| compound | case | method | remark | molecular adsorption energy (negative if bound) [eV] |
|---|---|---|---|---|
| bare TiN(100) | Mo(CO)6 adsorbed on a full inhibitor layer of butanoic acid (bound by nPrCOOH → C4H7O2* + ½ H2; 5.6 per nm²), 1.78 nm² cell | r2SCAN+rVV10 | not checked against measurements | -0.48 |
| amorphous HfO₂ with 6.7×10¹⁴ OH/cm² | trimethylgallium adsorbed on a full inhibitor layer of butanethiol (bound by BuSH + OH* → C4H9S* + H2O; 3.3 per nm²), less one molecule per cell,, 1.19 nm² cell | rev-vdW-DF2//r2SCAN+rVV10 | not checked against measurements; one patch of a glass that a learned potential made | -0.82 |
| clean W(110) surface | WF6 adsorbed, 1.13 nm² cell | RPBE//r2SCAN+rVV10 | not checked against measurements; a lower, reacted state exists | -0.38 |
| amorphous SiO₂ with 4.1×10¹⁴ OH/cm² | Co(CO)3(NO) adsorbed, 1.45 nm² cell | r2SCAN+rVV10 | not checked against measurements; one patch of a glass that a learned potential made; the slab has a lower form | -0.70 |
| clean Ru(0001) surface | RuO4 adsorbed on a full inhibitor layer of ethanol (bound by EtOH → C2H5O* + ½ H2; 5.7 per nm²), 1.57 nm² cell | optB88-vdW//r2SCAN+rVV10 | not checked against measurements; the adsorbed precursor is ionized, so this holds only at about one per cell | -1.11 |
| Si(100)-(2×1), with one NH2 and one H on each dimer, and every NH2 on the same side of the row | RuO4 adsorbed, 1.18 nm² cell | rev-vdW-DF2//r2SCAN+rVV10 | not checked against measurements; a lower, reacted state exists; an electron probably moves on adsorption | -0.67 |